{"formula": "monoclinic HfO2", "sg": "P21/c", "case": "N on O's site, charge +2, spin 1/2, on the O site with 3 Hf at a mean 2.08 Å, about C1 symmetry, nucleus: Hf with 7 O at 2.05 to 2.27 Å, 3.1 Å from the atom with the most spin", "xc": "PBEsol on HSE06 geometries", "remark": "the isotropic part lacks core polarization", "isotropic ¹⁷⁷Hf hyperfine coupling a [MHz]": 19.6, "axial ¹⁷⁷Hf hyperfine coupling b (A∥ = a + 2b) [MHz]": 1.90}